First-principles data

AgCu9 in #83, (101)-oriented surface, d_slab = 12.2 Å | EAM (force field) | surface formation energy 1.45 J m⁻²
PdRuSi2Y in #119, neutral hydrogen at an interstitial site (H_{i}), 25-atom simulation cell, with respect to the elemental phases | r²SCAN | defect formation enthalpy ΔHf 0.29 eV
Br6K2V in #12, (001)-oriented surface, d_slab = 5.9 Å | r2SCAN+D3(BJ)-ATM | theoretical band gap 0.61 eV
FeIr2W in #139, (100)-oriented surface, d_slab = 5.7 Å | GGA-PBEsol | average nearest-neighbor distance 2.610 Å | extent of the slab's atomic coordinates along the surface normal 3.756 Å | minimum nearest-neighbour distance 2.584 Å
MoNiB2, (001) film, about 13 Å thick (on the ordered crystal's own axes), with Pt for the outermost Ni | TM | average DOS within approximately ±0.2 eV of the Fermi level 0.381 states/eV per atom
L12 GeNi3, palladium-on-germanium substitution (Pd_{Ge}), 1 of 8 replaced | r2SCAN+rVV10 | substitution energy E_sub 1.97 eV
CsGaP in #71, (100)-oriented surface, d_slab = 7.7 Å | GGA-PBEsol | surface formation energy 0.72 J m⁻²
CaZnGe in P-6m2, neutral Zn vacancy (site 1 of 2), 36-atom cell | LDA (remark: doubtful: the average over energy may be far from the value at the Fermi level itself, and can even change the other way) | average DOS within approximately ±0.4 eV of the Fermi level 0.341 states/eV per atom
HBiSe2O6, neutral O vacancy (site 5 of 6) in a sheet, 30-atom cell | HSE (remark: doubtful) | ionization energy 5.53 eV
Ag7Cu in #65 | LDA | average DOS within approximately ±0.2 eV of the Fermi level 0.246 states/eV per atom
Ir2Y5, (001) slab, about 7 Å thick, with cobalt in place of the outermost iridium | HSE | work function Φ 3.02 eV
Ge4Ni in #125, (001)-oriented surface, d_slab = 10.4 Å | GGA-PBEsol | average DOS within approximately ±0.2 eV of the Fermi level 0.357 states/eV per atom
Pt2NiSi4 in R-3m, neutral Pt-on-Si antisite (9-fold site), 28-atom cell | rev-vdW-DF2 | average DOS within approximately ±0.4 eV of the Fermi level 0.359 states/eV per atom
Al6CoNi3Ru2 in #156, neutral vacancy on the nickel sublattice (V_{Ni}) (site 1 of 3), 36 atoms per supercell | SOGGA | average DOS within approximately ±0.4 eV of the Fermi level 0.461 states/eV per atom
Ge4Sc3 in #63, neutral germanium-on-scandium antisite defect (Ge_{Sc}) (8-fold site), 42 atoms per supercell | r²SCAN | average DOS within approximately ±0.4 eV of the Fermi level 0.357 states/eV per atom
CuLaS2 in #156, (11-20)-oriented surface, d_slab = 10.1 Å | MACE-MPA-0 (machine-learned potential) | surface formation energy 0.49 J m⁻²
Cd3HgSe4 in Pmc21, neutral Hg-on-Cd antisite (site 1 of 2), 32-atom cell, from the pure elements | r²SCAN | defect formation enthalpy ΔHf 1.04 eV
IrLa4Ru in #65, (100)-oriented surface, d_slab = 18.8 Å | GGA-PBEsol | average DOS within approximately ±0.2 eV of the Fermi level 0.707 states/eV per atom
Ni4P4Ti5 in #2 | PBEsol+DMFT | highest long-lived on-site d-electron moment in the paramagnetic (PM) phase 0.145 μB | maximum short-time (τ = 0) d-shell moment 1.628 μB
AgAl4Co2Ni in #65, (100)-oriented surface, d_slab = 12.1 Å | HSE | average DOS within approximately ±0.2 eV of the Fermi level 0.257 states/eV per atom
SnSSe in Pm | r2SCAN+D3(BJ) | a-axis lattice constant 6.477 Å | cell parameter along the b axis 3.745 Å | c-axis length 12.19 Å | angle between the a and c axes of the conventional cell 90.29 °
Zr2CSi in Pmn21 | r²SCAN | average DOS within approximately ±0.2 eV of the Fermi level 0.318 states/eV per atom
NbO6SnTa in #8, neutral vacancy on the oxygen sublattice (V_{O}) (site 4 of 6), 27 atoms per supercell | GGA-PBEsol | total spin magnetic moment of the cell 2 μB | largest on-site spin moment 0.618 μB
AlBNP in #160, cadmium-on-aluminum substitution (Cd_{Al}), 1 of 13 replaced | HSE06+D3(BJ) (remark: doubtful: it includes the strain energy of another functional's geometry) | substitution energy E_sub 3.72 eV
Sr2PbO4-type cadmium orthostannate, neutral aluminum at an interstitial site (Al_{i}), 28-atom simulation cell, with respect to the elemental phases | GGA-PBEsol | defect formation enthalpy ΔHf 0.63 eV
WMo2VTe8 in Pmm2, P substituting for Te (site 3 of 4), 1 in 16 | PBEsol+DMFT | highest long-lived on-site d-electron moment in the paramagnetic (PM) phase 0.666 μB | maximum short-time (τ = 0) d-shell moment 2.006 μB
AlV3 in #123 | PET-OMat-S (machine-learned potential) | heat of formation -0.16 eV/atom
CoAgAl2 in Cmme | WC | average volume per atom 13.8 Å3/atom
HfO8Ti2W in #115, nitrogen-on-oxygen substitution (N_{O}) (next to 1 Ti and 2 W), doped with 6.25% nitrogen | HSE (remark: doubtful: the cell isn't fully relaxed) | average DOS within approximately ±0.4 eV of the Fermi level 0.070 states/eV per atom
Zr2AuAg in I4/mmm, Cd substituting for Au, 1 in 8 | SG4 | average DOS within approximately ±0.4 eV of the Fermi level 0.923 states/eV per atom
Ge6Hf2Ta in #21, neutral vacancy on the germanium sublattice (V_{Ge}) (next to 5 Ge, 4 Hf and 1 Ta), 36-atom simulation cell, with respect to the elemental phases | r2SCAN+SOC (remark: doubtful: it includes the strain energy of another functional's geometry) | defect formation enthalpy ΔHf 1.98 eV
Rb2OsF2Br4 in C2/m, O substituting for F, 1 in 8 | r2SCAN+D3(BJ)-ATM (remark: doubtful: it includes the strain energy of another functional's geometry) | substitution energy E_sub 1.59 eV